| crystal | space group | system | functional | remark | result |
|---|---|---|---|---|---|
| P_In point defect close to the Al$_{2}$O$_{3}$/InP(001) interface, In-terminated on the InP side | - | 3.0 Å into the InP from interface 1, the upper cation-terminated (001) face of InP against Al2O3, at a site bonded to 4 P | r2SCAN | one site in one model; includes a wider rearrangement of the stack; not converged with the cell's size; the same calculation in HSE06 missed its lab check | trap energy E$_{T}$ − E$_{V}$ for the +2/0 transition, with respect to the InP valence band 0.28 eV |
| amorphous In-Ga-Zn oxide (In:Ga:Zn = 2:3:1) | - | Ga atom (bonded to 4 O; 3.89 Å from the defect) at an O vacancy (charge +2; the missing O was bonded to 2 In, 1 Ga and 1 Zn; nearest metals In at 2.3 Å, Zn at 2.3 Å, In at 2.9 Å, Ga at 2.9 Å and Ga at 3.4 Å) | r2SCAN | such values missed their lab check; a learned potential made the glass | quadrupole interaction constant C_Q of the ⁷¹Ga nucleus -16.6 MHz; quadrupolar asymmetry parameter η$_{Q}$ 0.26 |
| TiN(111) with a complete NH monolayer at the would-be N positions | - | Xe atom (no bond to the surface) of reacted XeF2 (split into Xe (with no bond to the surface) and 2 × F (on Ti)), coverage 1.08 per nm² | r²SCAN on r²SCAN+rVV10 geometries | an idealized termination; other products may be lower; the hole is probably overscreened in this small cell | Bader charge on core-ionised Xe, counting the hole's positive charge 0.77 e; screening electrons gained by the adsorbate with the core hole (Bader count, which overstates charge transfer) 0.35 |
| interstitial Cu near the interface of amorphous SiO2 on amorphous InGaZnO4 | - | 0.2 Å into the amorphous InGaZnO4 from interface 2, bonded to 4 O at charge +3, bonded to 2 O at charge +1 | r2SCAN | one site in one model; shallow levels aren't counted | stable charge state at the VBM of amorphous InGaZnO$_{4}$ 2 e; equilibrium charge state at E$_{F}$ = E$_{C}$ in a-InGaZnO$_{4}$ 1 e |
| Pt(CH$_{2}$CHCH$_{2}$)(CH$_{2}$CHCH)* → Pt(CH$_{2}$CHCH$_{2}$)* + CH$_{2}$CHCH* step on the Si-terminated PtSi(011) surface, indexed with b < a < c | - | - | harmonic transition-state theory on optB88-vdW//rev-vdW-DF2 | the same calculation in rev-vdW-DF2 missed its lab check on barriers; the barrier may be far too high, as the path may not begin at the reactant's lowest pose | log10 of the forward rate coefficient in s⁻¹ at 200 °C 9.1; log10 of the forward rate coefficient in s⁻¹ at 300 °C 9.8; log10 of the forward rate coefficient in s⁻¹ at 400 °C 10.2; log10 of the backward rate constant in site⁻¹ s⁻¹ at 300 °C and unit coverages 6.7 |
| gaseous Cr(CO)4(PF3) | - | name: tetracarbonyl(trifluorophosphine)chromium | ωB97X-D3(BJ) | - | zero-point energy 1.230 eV |
| V_As defect in the vicinity of the interface between HfO$_{2}$ and the Ga-terminated (001) surface of GaAs | - | 4.7 Å into the GaAs from interface 1, the upper cation-terminated (001) face of GaAs against HfO2, at a site bonded to 4 Ga | HISS | one site in one model; a metastable level in HSE06; not converged with the cell's size; the same calculation in HSE06 missed its lab check | trap energy E$_{T}$ − E$_{V}$ for the 0/-1 transition, with respect to the GaAs valence band 0.94 eV |
| reaction Al(N(CH3)2)3* → Al(N(CH3)2)2* + N(CH3)2* on Al/Ni-terminated NiAl(110) precovered with 1.2 iPr-amd per nm² | - | 1.64 nm² cell, iPr-amd: N,N'-diisopropylacetamidinate | harmonic transition-state theory on optB88-vdW//rev-vdW-DF2 | the same calculation in rev-vdW-DF2 missed its lab check on clean surfaces' barriers; any barrier to entering the layer is left out; may be too fast, as any rise to the separated fragments isn't counted | log10 of the unblocked reaction probability per gas-surface encounter at 300 °C (no blocking by the layer) 0.0 |
| NH$_{3}$-aided breaking of the Si-H bond of SiF$_{3}$-H by H2O under aqueous conditions | - | 3 further explicit waters, etchant at 1 mol/L, associative path | ωB97M-V/C-PCM//B3LYP-D4 | this method missed its lab check | free energy of activation ΔG$_{act}$ (25 °C, max. rise from reactants or any prior minimum) 94.3 kJ/mol; log10 of the per-bond transition state theory rate in s⁻¹ at 25 °C in 1 M etchant -3.7 |
| Ca/Zr co-substituted AlN in the layered hexagonal phase, kept flat, with cation-site fractions of 16.7% and 16.7%, respectively | - | clamped to the wurtzite phase's (0001) plane at +1% biaxial strain, one quasi-random Al32Ca8Zr8N48 cell | PBEsol | not checked against measurements | lattice constant a 3.343 angstrom; cell length c 4.585 angstrom |
| a-Y$_{2}$O$_{3}$ | - | reaction Y-O + HBr → Y-Br + H-O of one molecule with one Y-O bond, at one 2.21 Å bond picked as typical, with the attacked Y bonded to 6 O, and the leaving O to 4 Y at angles of 100°, 104° and 123° to the bond | PBE0-D3(BJ) on r²SCAN+rVV10 geometries | a learned potential made the glass; the molecule falls apart with no barrier; the attacked bond doesn't fully break | theoretical Γ-point band gap of the product supercell 5.77 eV |
| post-reaction complex of the gas-phase protolysis PtF$_{6}$ + N$_{2}$H$_{4}$ → Pt(NH$_{2}$NH)F$_{5}$ + HF | - | triplet | ωB97M-V//ωB97X-D3(BJ) | not checked against measurements; strong spin-orbit coupling is left out | enthalpy relative to the separated reactants at 298 K -391.3 kJ/mol |
| Pca2₁ ZrO$_{2}$ with Sc on 12.5% and Mo on 6.25% of the cation sites | - | stress-free, one quasi-random Zr26Sc4Mo2O64 cell, uniform polarization reversal with the polar and spacer layers swapping roles | r²SCAN+rVV10 | the band's highest image may be no saddle; another path to the same state is lower | saddle-point volume per cation site 36.57 Å3; theoretical bandgap (at the transition state) 2.61 eV |
| protolytic elimination of HCl from Sn(CH$_{3}$O)Cl$_{3}$ + CH$_{3}$OH to form Sn(CH$_{3}$O)$_{2}$Cl$_{2}$ in the gas phase | - | - | ωB97X-D3(BJ) | - | Sn–Cl interatomic distance for the bond that reacts in the first reactant 2.27 angstrom; Mayer bond order of the reacting Sn-Cl bond in the first reactant 1.05; q(Sn) (Hirshfeld, reactant 1) 0.62 e; reacting H-O bond distance in reactant 2 0.96 angstrom; H–O Mayer bond order in the second reactant (reacting bond) 0.98 |
| hafnium(IV) silicate | I4$_{1}$/amd, no. 141 | (H$_\text{i}$–V$_\text{Hf}$) defect complex, charge -1, atom: O with 1 H at 0.98 Å, 1 Si at 1.64 Å and 1 Hf at 2.28 Å, 1.0 Å from the defect | r2SCAN | - | ground-state Bader charge of O -1.49 e; Δq$_{Bader}$(O) relative to the pristine bulk -0.01 e |
| nickel monosilicide | Pnma, no. 62 | Br$_\text{i}$ defect, most stable site, Br takes a site of Si and pushes that atom out, Br next to 6 Ni and 3 Si, one Si atom moved from its own site to a site of Ni, host Ni displaced off the lattice sites, Br taken from Br2 gas | PBEsol on rescaled r²SCAN geometries | not checked against measurements; the small cell strains the interstitial, raising its energy | dissolution energy neglecting zero-point vibrations 5.14 eV; zero-point-corrected dissolution energy (zero-point term from r²SCAN) 5.15 eV |
| gas-phase reaction MoH2Cp2 + SiCl(OSiH3)3 → MoHCp2Cl + SiH(OSiH3)3 | - | second reactant: a molecular model of a chloride; surface modeled: silica | ωB97X-D3(BJ) | - | Mo–H interatomic distance for the bond that reacts in the first reactant 1.67 angstrom; Mayer bond order of the reacting Mo-H bond in the first reactant 0.84; q(Mo) (Hirshfeld, reactant 1) 0.35 e; reacting Si-Cl bond distance in reactant 2 2.06 angstrom; Si–Cl Mayer bond order in the second reactant (reacting bond) 1.12; Hirshfeld partial charge on Si at the reaction site of the second reactant 0.57 e |
| ferroelectric orthorhombic hafnium(IV) oxide | - | (H$_\text{i}$–Al$_\text{Hf}$) defect complex, charge -1, spin 1/2, about C1 symmetry, nucleus: Hf with 7 O at 2.04 to 2.26 Å, 3.22 Å from the atom with the most spin | HSE06 | this charge is never the stable one; the electron may be partly the host's own | N↑ − N↓ in the atom's Voronoi cell 0.218 electrons; PAW-sphere s spin population of the atom 0.001 electrons; site-projected net spin of p character (PAW sphere) 0.004 electrons; d-orbital spin population in the atom's PAW sphere 0.171 electrons |
| pristine α-Al$_{2}$O$_{3}$(0001) | - | ordered monolayer of the thiol C18H38S (R-SH → RS* + H*, R = octadecyl, H* on a surface anion), 3.41 molecules per nm², 2 per cell | r²SCAN+rVV10 on rev-vdW-DF2 geometries | this kind of calculation missed its lab check; such changes were mostly too negative | ΔΦ (vacuum level shift, no band bending) 1.11 eV |
| beta-Ga2O3 | C2/m | Tc on Ga's site, charge +3, spin 1/2, on the Ga site with 4 O at a mean 1.84 Å, about Cs symmetry, nucleus: Ga with 6 O at 1.91 to 2.20 Å, 3.49 Å from the atom with the most spin, mean of 2 alike | HSE06 | - | e²qQ/h for ⁶⁹Ga 22.1 MHz; electric field gradient asymmetry parameter 0.73; N↑ − N↓ in the atom's Voronoi cell 0.000 electrons |
| a-InGaZnO$_{4}$ terminated by OH at an areal density of 6.9 nm⁻² | - | band of the C-H stretch of CH bonded to two C and O (one mode per cell) at the reacting site before the step O-AlMe(OiPr)* + H2O → O-Al(OH)(OiPr)* + CH4 (earlier: AlMe2(OiPr) monomer binds at O-H and loses Me as CH4), 1.2 nm² cell | rev-vdW-DF2 | such values missed their lab check in r2SCAN+rVV10; one small patch, and a learned potential made the glass | band position (harmonic approximation) 2921 cm⁻¹ |
| Al(C$_{2}$H$_{5}$)$_{3}$(ads) → Al(C$_{2}$H$_{5}$)$_{2}$(ads) + C$_{2}$H$_{5}$(ads) on RuAl(100) (Al termination, Cl precoverage 5.6 nm⁻²) | - | 1.07 nm² cell | harmonic transition-state theory on r²SCAN+rVV10//rev-vdW-DF2 | the same calculation in rev-vdW-DF2 missed its lab check on clean surfaces' barriers; the search may have missed a lower arrangement of the layer; may be too fast, as any rise to the separated fragments isn't counted | log10 of the forward rate coefficient in s⁻¹ at 200 °C 9.1; log10 of the forward rate coefficient in s⁻¹ at 300 °C 9.8; log10 of the forward rate coefficient in s⁻¹ at 400 °C 10.4 |
| a-InGaZnO (In:Ga:Zn = 3:2:1) | - | In atom (bonded to 6 O; 3.80 Å from the defect) at interstitial H (charge +1; as a hydroxyl; nearest metals Zn at 2.3 Å, Ga at 2.4 Å, In at 2.6 Å, Ga at 3.0 Å and In at 3.0 Å) | r2SCAN | not checked against measurements; a learned potential made the glass; without the cell's charged background, about 0.2 eV higher per unit of positive charge; with the core hole its sign may differ | In 1s binding energy shift in the initial-state approximation, relative to the In mean in the pristine film -0.15 eV; In 1s BE shift (initial state only, same atom, defective minus pristine) 0.15 eV |
| HF-covered 4H-SiC(11$\bar{2}$0) (3.7 HF per nm², starting from the bare surface) | - | removal of one surface atom as SiF(g), 1.07 nm² cell | rev-vdW-DF2//r²SCAN+rVV10 | not checked against measurements; an upper bound | lowest removal energy found among the sites, with any ligands supplied by the surface 8.95 eV |